Calculated properties

- Sr2MgSb2(100) (No. 36), 4.7 Å film: DFT-HSE06 surface energy σ 0.7 J/m2
- Zr2S3(010) (No. 12), 21.4 Å film: r²SCAN+SOC (remark: doubtful: it includes the strain energy of another functional's geometry) surface energy σ 0.7 J/m2